Calculated properties

Cr4Al11 (#2); DFT-r2SCAN; single-crystal elastic constant C24: -3.3 GPa; single-crystal elastic constant C25: 9.0 GPa; single-crystal elastic constant C26: -7.5 GPa; single-crystal elastic constant C34: 1.8 GPa; single-crystal elastic constant C35: -2.1 GPa; single-crystal elastic constant C36: 15.6 GPa
Gd3Ni19B10 (#12); DFT-r2SCAN; density of states at the Fermi level: 0.52 per eV per atom
ZnVF5 (P21/c); r2SCAN+U; mean local plus induced spin moment per V atom: 2 Bohr magnetons
Ni2RhIr2 (#164); DFT-r2SCAN; plasma frequency: 6.56 eV; √⟨v_F²⟩: 4.43 ×10⁵ m/s; product of electrical resistivity ρ and carrier mean free path λ: 5.94 ×10⁻¹⁶ Ω m²; minimum plasma frequency: 4.90 eV; ωp,max: 7.25 eV; ρλ along the most favorable axis: 5.07 ×10⁻¹⁶ Ω m²
Pd4PtIn5 (#123); DFT-r2SCAN; Pd 4d PDOS per atom integrated over occupied states: 9.4; EF-referenced center of mass of the occupied Pd 4d partial DOS: -3.35 eV; Pt 5d PDOS per atom integrated over occupied states: 9.1; EF-referenced center of mass of the occupied Pt 5d partial DOS: -3.44 eV; In 5s PDOS per atom integrated over occupied states: 1.0; EF-referenced center of mass of the occupied In 5s partial DOS: -6.89 eV
Ta2V3Pt (#194); DFT-r2SCAN; worst-axis resistivity scaling figure of merit ρ0 × λ: 17.6 ×10⁻¹⁶ Ω m²
Fr2NaBiBr6 (Fm-3m); r2SCAN+rVV10 shifted to the HSE06 gap; long-wavelength index of refraction: 1.94; ε_inf: 3.76; real part of the complex refractive index at 589 nm: 2.01; Abbe number: 17; direct absorption onset at α = 1 μm⁻¹: 4.09 eV; calculated excess of the optical onset over the energy gap: 0.23 eV
Zr2PdGa (#38); DFT-r2SCAN; interband imaginary permittivity ε″ at 0.5 eV: 41; interband imaginary permittivity ε″ at 0.75 eV: 43; interband imaginary permittivity ε″ at 1 eV: 45; interband imaginary permittivity ε″ at 1.25 eV: 27; interband imaginary permittivity ε″ at 1.5 eV: 22; interband imaginary permittivity ε″ at 2 eV: 19
BaPdGa2Ge (#107); DFT-r2SCAN; worst-axis resistivity scaling figure of merit ρ0 × λ: 22.0 ×10⁻¹⁶ Ω m²
Sc4FeGa12 (#229); DFT-r2SCAN; average volume per atom: 16.7 Å^3/atom
C3H11ClNOP (#2); r2SCAN+rVV10; incompressibility: 16 GPa
Lu2Ni2Al (#71); DFT-r2SCAN; shortest Ni–Ni distance: 2.45 angstrom; dNN(Ni–Al): 2.49 angstrom; dNN(Lu–Ni): 2.79 angstrom